Simulation summary

Crystal	Case	Theory	Remark	EB(C 1s) (EF = 0, calibrated to one experimental line) [eV]
Mo(110) (clean surface)	C atom (in C4H11NSi; bonded to 2 H, N and C, and to Mo of the surface) of reacted SiH3(NEt2) (split into C4H11NSi (on Mo) and 2 × H (on Mo)), adsorbed at a surface density of 0.89 × 10¹⁴ per cm²	r2SCAN ΔSCF on r2SCAN+rVV10 geometries	its lab check passed, but had no case like this; other products may be lower	286.06